At the PBEsol level, a neutral vacant Y site (Va$_{\mathrm{Y}}$) (18-fold site) in YNi$_2$Al$_3$ in P6/mmm (36-atom cell) shows an electronic density of states near the Fermi level (within about 0.4 eV) of 0.468 states/eV per atom.